rev-vdW-DF2 run on Si_Al in NiAl(110) (top surface layer, Al/Ni-terminated) (remark: this method missed its lab check on pure metals) finished: substitutional formation energy E_form (Si supplied by solid silicon, Al removed to solid aluminum) = 0.17 eV, E_segr from a like site at 4.2 Å depth to this site (negative if exothermic) = -0.23 eV
r2SCAN+rVV10 run on (Zn, Ge)-codoped w-GaN with Zn on 8.33% and Ge on 8.33% of cation sites, fully relaxed, single Ga40Zn4Ge4N48 SQS, single domain finished: clamped-ion e33 = -0.86 C/m2, internal-strain term of e33 = 1.61 C/m2, clamped-ion elastic modulus C33 = 460 GPa
ωB97M-V//ωB97X-D3(BJ) run on gaseous NFCl2, name: dichlorofluoroamine (remark: not checked against measurements) finished: adiabatic ionization energy (AIE) = 10.22 eV, EA_vert = 0.35 eV, adiabatic electron affinity (anion is a weakly bound complex of fragments) = 2.27 eV
r2SCAN-D4//ωB97X-D3(BJ) run on dissociative electron attachment to gas-phase ICN yielding CN⁻ + I, parent molecule: cyanogen iodide (remark: not checked against measurements) finished: thermochemical threshold E_th(0 K) = -0.45 eV
r²SCAN run on zincblende AlN with 8.33% Y cation substitution, fully relaxed, single Al44Y4N48 SQS (remark: not checked against measurements) finished: E − E_wz = 67.3 meV per formula unit
ωB97M-V//ωB97X-D3(BJ) run on gas-phase DEA pathway of MoO2Cl2(AsH3) with MoO2Cl2⁻ as the ionic fragment and AsH3 as the neutral fragment (remark: not checked against measurements) finished: thermochemical threshold E_th(0 K) = -2.75 eV
a mean-field microkinetic model on optB88-vdW//rev-vdW-DF2 (worse than guessing on published processes) run on thermal ALD of Rh on Rh(111) from Rh(acac)(cod), then (CH3)2NNH2, doses: 10 Pa for 2 s then 100 Pa for 10 s, with 5 s purges, acac: acetylacetonate, cod: 1,5-cyclooctadiene (remark: this model missed its lab check; the model has no sink for the precursor's carbon, so any that stays limits growth; self-limited growth, with solid C favoured) finished: net Rh growth per cycle at 400 °C = 0.20 atoms/nm²
DD-r2SCAN run on c-boron arsenide, H_i–V_B, lowest-energy configuration for each charge state (remark: not checked against measurements) finished: relaxation volume (charge state -2, electron reservoir at the VBM) = 2.6 Å^3, ΔV_rel (q = -2, E_F = E_C) = 4.7 Å^3, dE_f/dε_∥ ((001) biaxial strain, tension positive, charge state -2, E_F = E_VBM) = -37 meV/%, rate of change of the formation energy with uniaxial-stress tensile strain along [110], q = -2, Fermi energy at the valence band edge, lowest value over orientations = -26 meV/%, max. dE_f/dε over orientations (uniaxial stress ∥ [110], tensile ε > 0, q = -2, E_F = E_VBM) = -10 meV/%
HSE06 (partly with r2SCAN force constants) + T-matrix and Boltzmann transport run on monoclinic zirconia, point defect B_Zr, orientationally averaged, -1 charge state, B displaced on relaxation into an interstitial–vacancy-like pair, without phonon–carrier scattering (remark: the same calculation in r2SCAN missed its lab check on dopants that give free carriers; the defect's scattering is probably a little low; the host's anharmonic force constants fit less well than usual) finished: 300 K lattice thermal conductivity at a defect density of 1E17 cm-3 = 11.1 W/m·K, κ_lat(300 K) at a defect concentration of 1×10¹⁸ cm⁻³ = 11.1 W/m·K, 300 K lattice thermal conductivity at a defect density of 1E19 cm-3 = 10.8 W/m·K, κ_ph (T = 300 K, N_def = 1 × 10²⁰ cm⁻³) = 8.81 W/m·K, lattice thermal conductivity at 300 K for a defect concentration of 1 × 10²¹ cm⁻³ = 4.55 W/m·K
HSE run on monoclinic hafnium oxide, point defect Y_Hf, M_tot = 1 μ_B at q = 0, M_tot = 0 μ_B at q = -1 (remark: the same atoms are lower as another defect; the host also self-traps holes; from an extrapolated curve; such barriers missed their lab check, and real ones can be far lower) finished: E_b,p (classical, CC diagram, q = -1 before capture) = 0.07 eV, ΔE_b for h⁺ capture (Marcus), initial charge state -1 = 0.09 eV
r²SCAN run on Hf segregated at the Σ5 (310)[001] symmetric tilt grain boundary in bcc Mo, one solute per 0.78 nm² of boundary area (remark: this method missed its lab check) finished: minimum segregation energy over all sites, relative to a substitutional site in bulk Mo (negative if bound) = -0.30 eV
r2SCAN+rVV10 run on shorted metal-ferroelectric-metal structure of Pca2_1 Hf0.5Zr0.5O2(001) with W(110) as top and bottom electrodes, 8 cation planes thick, ordered alloy, bcc W strained to fit the film, abrupt single-domain model, polarization counted from cubic fluorite, with La in place of all the outermost cations and 1/2 O removed for each outermost cation at its top interface, polarized away from the top interface, planes counted from the interface that the polarization points away from (remark: not checked against measurements) finished: average cation Bader charge in cation layer 1 = 1.99 e, average cation Bader charge in cation layer 2 = 2.65 e, average cation Bader charge in cation layer 3 = 2.67 e, average cation Bader charge in cation layer 4 = 2.67 e, average cation Bader charge in cation layer 5 = 2.67 e, average cation Bader charge in cation layer 6 = 2.67 e
transition-state theory on ωB97M-V//PBE0-D3(BJ) with Lindemann falloff run on gas-phase reaction Sc(N(CH3)2)3 → Sc(CH3NCH2)(N(CH3)2) + HN(CH3)2 (remark: this method missed its lab check on main-group rates; the saddle lies below the separated products) finished: log10 of the upper-bound rate coefficient in s⁻¹ (300 °C, 100 Pa N2 buffer gas) = -3.2
r2SCAN ΔSCF on r2SCAN+rVV10 geometries run on O-precovered Ru(0001) (0.25 ML, hcp sites, 2×2), O atom (bonded to C, and to Ru of the surface; accepting an H bond from O) of intact adsorbed acetylacetone (enol), coverage 0.99 × 10¹⁴ cm⁻² (remark: its lab check passed, but had no case like this) finished: oxygen 1s electron binding energy below the Fermi level after calibration against a single experimental peak = 531.51 eV
LDA run on P42/nmc-phase HfO2 whose cation sites are 6.25% Y and whose O sites are 1.56% vacant, the vacancies compensating the dopant, -2% biaxial strain relative to the polar phase's (001) plane, lowest-energy orientation for this phase, one Hf30Y2O63 SQS cell (remark: the same calculation in r2SCAN+rVV10 missed its lab check) finished: average clamped static dielectric constant = 34.8, out-of-plane static dielectric constant (constant strain, c axis in plane) = 41.0, smallest principal value of ε_r^S (static) = 21.6, median principal value of the static relative permittivity tensor, constant strain = 37.3, largest principal static dielectric constant at fixed strain = 45.6
LAK + Boltzmann transport with a constant mean free path run on ZrCoP (Pnma, orthorhombic), r2SCAN cell and atomic positions, with c > a > b (remark: the same calculation in r2SCAN missed its lab check) finished: initial slope dρ_H/dB of the ordinary Hall resistivity for B ∥ a at 295 K (negative if electron-like) = -136 ×10⁻¹⁰ m³/C, weak-field ordinary Hall coefficient at 295 K with the magnetic field along the b axis = 25.8 ×10⁻¹⁰ m³/C, low-field ordinary Hall coefficient R_H at 295 K for B ∥ c = 90.7 ×10⁻¹⁰ m³/C, ordinary R_H at 295 K (low-field limit, directional average, negative if electron-like) = -6.58 ×10⁻¹⁰ m³/C
transition-state theory on r2SCAN+rVV10 run on amorphous La2Si2O7, reaction La-O + H2O → La-OH + H-O of one molecule with one La-O bond, at one 2.64 Å bond picked as typical, with the attacked La bonded to 8 O, and the leaving O to 1 Si and 3 La at angles of 94°, 98° and 113° to the bond (remark: not checked against measurements; a learned potential made the glass; other bonds change too; the search is unsure in glasses with a metal; the attacked bond doesn't fully break; a higher saddle may lie on the way; no tunnelling or back reaction) finished: base-10 logarithm of the unimolecular rate constant in s⁻¹ for reaction of the pre-reactive complex at 400 °C = 3.7, log10 of the reaction rate per bond in s⁻¹ at 400 °C, in equilibrium with the gas at 1 bar = 1.6, base-10 logarithm of the unimolecular rate constant in s⁻¹ for reaction of the pre-reactive complex at 900 °C = 7.9, log10 of the reaction rate per bond in s⁻¹ at 900 °C, in equilibrium with the gas at 1 bar = 3.0
B2GP-PLYP-D3(BJ)//ωB97X-D3(BJ) run on gas-phase dissociative ionization e⁻ + BMe2(OAc) → BMe(OAc)⁺ + CH3 + 2 e⁻ (remark: not checked against measurements) finished: thermochemical threshold E_th(0 K) = 9.91 eV
r2SCAN + Boltzmann transport with a constant mean free path run on Nb4CoP (P4/mcc), r2SCAN structure (remark: not checked against measurements) finished: three-axis average of the transverse orbital MR at a field-mean free path product of 100 T nm = 4.4 %, three-axis average of the transverse orbital MR at a field-mean free path product of 1000 T nm = 100 %, orbital contribution to the longitudinal magnetoresistance at Bλ = 100 T nm, averaged over x, y and z = 1.9 %, orbital contribution to the longitudinal magnetoresistance at Bλ = 1000 T nm, averaged over x, y and z = 24 %
HSE06 ΔSCF run on SiO2 on Si3N4, Si atom (bonded to 4 O at 1.61 to 1.63 Å; 1.7 Å into the amorphous SiO2 from the interface) in a stack (remark: atoms' shifts narrowly missed their lab check; one small model of the interface; the frozen core made Si's shifts 12% too large in test molecules; includes this model's interface dipole) finished: Si 2p XPS peak shift towards higher binding energy from the average position inside the amorphous Si3N4 = 1.46 eV
r2SCAN ΔSCF on r2SCAN+rVV10 geometries run on α-cristobalite SiO2(101) slab with single (Q3) silanols at a coverage of 4.9 nm⁻², Mg atom (bonded to 10 C, and to O of the surface) of intact adsorbed Mg(EtCp)2, coverage 0.61 × 10¹⁴ cm⁻² (remark: its lab check passed, but had no case like this; its calibration, in a metal, may not carry over) finished: Mg 2p3/2 binding energy (referenced to the vacuum level of the adsorbate-free surface, calibrated to one measured line) = 56.07 eV
HSE06 ΔSCF on r2SCAN geometries run on 2H-tungsten diselenide, V_Se–Cl_Se, 2H polytype, at the measured lattice, charge +1, atom: Se with 3 W at 2.52 to 2.53 Å and 1 Cl at 3.25 Å, 3.2 Å from the defect (remark: such values missed their lab check, which had only other elements) finished: Se 3d XPS chemical shift relative to the defect-free host = 0.50 eV
harmonic transition-state theory on r2SCAN+rVV10//rev-vdW-DF2 run on C2H2 fragmentation from the adsorbed state to give 2 CH* on Si-terminated, (210)-oriented TiSi (cell edges b < c < a) (remark: the same calculation in rev-vdW-DF2 missed its lab check on barriers) finished: log10 of the rate constant of the forward reaction in s⁻¹ at 200 °C = -0.7, log10 of the rate constant of the forward reaction in s⁻¹ at 300 °C = 1.8, log10 of the rate constant of the forward reaction in s⁻¹ at 400 °C = 3.6, log10 of the reverse rate constant in s⁻¹ at 300 °C, per site at unit coverages = 3.7, log10 of the reactive sticking coefficient at 300 °C = 0.0
r2SCAN + Landauer transport run on fcc Cu(111) – a-TaN – fcc Cu(111) junction, a-TaN melt-quenched and about 10 Å thick, mean of 3 small samples, listed from the bottom up, close-packed rows parallel, the two leads aligned (remark: this method missed its lab check on sharp joins of pure metals; a learned potential made the glass) finished: area-specific resistance = 3.51 fΩ m²